According to r2SCAN+rVV10, La3Th in Pm-3m has a calculated density of 7.93 g cm⁻³, an energy relative to competing phases of 56 meV/atom, an energy of cohesion of 4.71 eV/atom and a D(EF) of 1.81 per eV per atom.